First-principles data

Cu(IO3)2·2H2O in P21/c, no. 14 by r²SCAN+rVV10 → first moment of the normalized copper partial phonon density of states 197 cm-1, first moment of the normalized hydrogen partial phonon density of states 1652 cm-1, first moment of the normalized iodine partial phonon density of states 197 cm-1, first moment of the normalized oxygen partial phonon density of states 418 cm-1
Ba2BeP2 in Ibam, no. 72 by r²SCAN+rVV10 → first moment of the normalized barium partial phonon density of states 84 cm-1, first moment of the normalized beryllium partial phonon density of states 395 cm-1, first moment of the normalized phosphorus partial phonon density of states 217 cm-1